Y2RuIr3Si4 [P-4m2], Sn substituting for Si (site 2 of 3), 1 in 16
functional: r2SCAN+SOC
near-Fermi-level density of states (DOS, window half-width ≈ 0.4 eV): 0.450 states/eV per atom

MgTl2SiTe4 [I-42m, no. 121], neutral Te vacancy, relative to the pure elements, supercell of 32 atoms
functional: PET-OMAD-S (machine-learned potential)
defect formation energy: 1.74 eV

MgIn8, (001)-oriented slab, approximately 10 Å thick, with Cd on the outermost In sites
functional: GGA-PBEsol
E_vac − EF: 4.20 eV

Ta3WMn2 (101) surface [P4/mmm, no. 123], 11.7 Å thick film
functional: HSE
near-Fermi-level density of states (DOS, window half-width ≈ 0.2 eV): 0.366 states/eV per atom
spin polarization around the Fermi energy: 24.01 %
maximum spin magnetic moment on a single atom: 4.357 μ_B

RbScGeCl6 [P312, no. 149], neutral Cl vacancy, relative to the pure elements, supercell of 27 atoms
functional: rSCAN
remark: doubtful: it includes the strain energy of another functional's geometry
defect formation energy: 3.26 eV

MnCo5Ga2 (100) surface [I4/mmm, no. 139], 4.0 Å thick film
functional: GGA-PBEsol
near-Fermi-level density of states (DOS, window half-width ≈ 0.2 eV): 1.111 states/eV per atom
spin polarization around the Fermi energy: -56.03 %
maximum spin magnetic moment on a single atom: 3.411 μ_B

La2Y2Sn2O [I4/mmm, no. 139]
functional: r²SCAN
near-Fermi-level density of states (DOS, window half-width ≈ 0.4 eV): 0.776 states/eV per atom

Sr4Pt3P [Pmm2, no. 25]
functional: GAM
near-Fermi-level density of states (DOS, window half-width ≈ 0.4 eV): 0.371 states/eV per atom

LaCo [R-3m, no. 166], Au-for-Co substitution, substitution level 1/14
functional: MS-PBEl
near-Fermi-level density of states (DOS, window half-width ≈ 0.4 eV): 1.327 states/eV per atom

CaHI, Sr substituting for Ca in a sheet, 25% Sr
functional: HSE12
valence band maximum below the vacuum level: 7.39 eV

GaAsO4 [C222_1, no. 20]
functional: r²SCAN
E_form: -1.64 eV/atom
measured: GaAsO4 (P3121): formation enthalpy -240.6 kcal/mol (298 K)

Nb2Rh9Zn [P4/mmm, no. 123], neutral Zn-on-Nb antisite defect, supercell size: 48 atoms
functional: HSE03
near-Fermi-level density of states (DOS, window half-width ≈ 0.4 eV): 0.605 states/eV per atom

A15 Nb3Te, N-for-Te substitution, substitution level 1/8
functional: r2SCAN+SOC
substitution energy: 2.65 eV

PbSnSeTe [R-3m, no. 166], P-for-Te substitution (next to 6 Sn), substitution level 1/8
functional: r²SCAN
remark: doubtful: the cells may differ in a second way, such as a distortion that only some of them made, so their differences needn't come from the stated change
substitution energy: 1.05 eV

BaLaZnNbO6 [P1], neutral O vacancy (site 5 of 6), 40-atom cell
functional: DD-RSH-CAM+SOC
theoretical largest energy gap near the Fermi level: 3.245 eV
theoretical HOMO-LUMO gap: 3.245 eV

Sc3Ga, (10-10)-oriented slab, ~11 Å thick
functional: HSE
theoretical bandgap energy: 0.00 eV

Ti6Al2C [Fm-3m], (111) surface, 18.9 Å film
functional: HSE
remark: doubtful
E_vac − EF: 4.23 eV

AgCuAl [I4mm], (100) surface, 4.7 Å film
functional: GGA-PBEsol
surface energy γ: 1.48 J m⁻²

Ca2Nb2O7 [Fd-3m, no. 227]
functional: B3LYP
theoretical largest energy gap near the Fermi level: 3.247 eV
theoretical HOMO-LUMO gap: 3.247 eV
measured: Ca2Nb2O7 (phase not stated): band gap 4.3 eV (powder)

Nb6NiCu [I4/mmm, no. 139], neutral Nb vacancy (next to 2 Cu, 10 Nb and 2 Ni), relative to the pure elements, supercell of 32 atoms
functional: r²SCAN
defect formation energy: 2.53 eV

ordered KNaSe0.5Te0.5 [P4mm, no. 99], Ag-for-Na substitution, substitution level 1/8
functional: PET-MAD-S 1.6 (machine-learned potential)
substitution energy: 1.47 eV

Ag13In3 [Amm2, no. 38]
functional: GGA-PBEsol
remark: doubtful
near-Fermi-level density of states (DOS, window half-width ≈ 0.4 eV): 0.261 states/eV per atom

CuPd7Ag10 [Cm], middle pair
functional: HISS
remark: doubtful: it includes the strain energy of another functional's geometry
pair binding energy (negative = bound): 0.107 eV

Ga5N2As3 [C2], neutral As vacancy (site 1 of 2), 30-atom cell
functional: GGA-PBEsol
near-Fermi-level density of states (DOS, window half-width ≈ 0.4 eV): 0.125 states/eV per atom

AgCuAl2Se4 (100) surface [I-42m, no. 121], 14.0 Å thick film
functional: HSE
theoretical bandgap energy: 1.35 eV

ScAgSnS3 (010) surface [Cmcm, no. 63], 20.5 Å thick film
functional: GGA-PBEsol
surface energy γ: 0.20 J m⁻²

CaYNi2As2 [P-3m1], Zr substituting for Ca, 1 in 4
functional: EV93
near-Fermi-level density of states (DOS, window half-width ≈ 0.4 eV): 0.496 states/eV per atom

RbLiSnCl6 (11-20) surface [P312, no. 149], 6.5 Å thick film
functional: HSE
nearest-neighbor distance averaged over all atoms: 2.476 Å
film thickness (nucleus to nucleus): 7.440 Å
shortest interatomic distance d_min: 2.342 Å

Ir5RhPt2Al8 [Fmmm]
functional: r2SCAN+SOC
near-Fermi-level density of states (DOS, window half-width ≈ 0.4 eV): 0.246 states/eV per atom

Fe3Ni [Immm], (010) surface, 9.8 Å film
functional: r²SCAN
total magnetic moment per atom: 2.29 μB per atom

Ti3Cu2 [I4/mmm], (101) surface, 12.0 Å film
functional: HSEsol
theoretical bandgap energy: 0.00 eV

Y4AuCu2Zn (10-10) surface [R-3m, no. 166], 5.7 Å thick film
functional: r²SCAN
nearest-neighbor distance averaged over all atoms: 2.803 Å
film thickness (nucleus to nucleus): 4.168 Å
shortest interatomic distance d_min: 2.704 Å